Calculations on monoclinic BiIn2SbTe4 (No. 10) with r²SCAN+rVV10 yield a color coordinate L* of 85, a CIELAB a* (+ red, − green) of 4, a colour coordinate b* of -7 and a colour coordinate C* (CIELAB) of 8.
Calculations on rhombohedral Rh3B2 (No. 167) with DFT (r2SCAN) yield a color coordinate L* of 77, a CIELAB a* (+ red, − green) of 3, a colour coordinate b* of 18 and a colour coordinate C* (CIELAB) of 19.
With DFT (r2SCAN), we obtain for PaCuGeO (P4/nmm) a color coordinate L* of 78, a CIELAB a* (+ red, − green) of -3, a colour coordinate b* of 13 and a colour coordinate C* (CIELAB) of 13.
With DFT (r2SCAN), we obtain for Pd6Ag2Ge (P-62m) a color coordinate L* of 81, a CIELAB a* (+ red, − green) of 2, a colour coordinate b* of 2 and a colour coordinate C* (CIELAB) of 3.
With DFT (r2SCAN), we obtain for triclinic Ag4Al3 (No. 2) a color coordinate L* of 88, a CIELAB a* (+ red, − green) of 0.00, a colour coordinate b* of 3 and a colour coordinate C* (CIELAB) of 3.
Calculations on rhombohedral Mg4Ag3Sn (No. 166) with DFT (r2SCAN) yield a color coordinate L* of 91, a CIELAB a* (+ red, − green) of -1, a colour coordinate b* of 0.00 and a colour coordinate C* (CIELAB) of 1.
Calculations on orthorhombic CaIrGa3Al (No. 51) with DFT (r2SCAN) yield a color coordinate L* of 80, a CIELAB a* (+ red, − green) of -1, a colour coordinate b* of -2 and a colour coordinate C* (CIELAB) of 2.
With DFT (r2SCAN), we obtain for trigonal TaW2 (No. 164) a color coordinate L* of 79, a CIELAB a* (+ red, − green) of 2, a colour coordinate b* of 4 and a colour coordinate C* (CIELAB) of 4.
Calculations on rhombohedral YCo3 (No. 166) with DFT (r2SCAN) yield a color coordinate L* of 81, a CIELAB a* (+ red, − green) of 0.00, a colour coordinate b* of 0.00 and a colour coordinate C* (CIELAB) of 0.00.
Calculations on orthorhombic PrIrGe2 (No. 71) with DFT (r2SCAN) yield a color coordinate L* of 72, a CIELAB a* (+ red, − green) of 1, a colour coordinate b* of -1 and a colour coordinate C* (CIELAB) of 2.
Calculations on tetragonal MnCo2InC (No. 123) with DFT (r2SCAN) yield a color coordinate L* of 73, a CIELAB a* (+ red, − green) of -2, a colour coordinate b* of 5 and a colour coordinate C* (CIELAB) of 6.
Calculations on tetragonal LaTi2Ni2 (No. 139) with DFT (r2SCAN) yield a color coordinate L* of 78, a CIELAB a* (+ red, − green) of 2, a colour coordinate b* of 3 and a colour coordinate C* (CIELAB) of 3.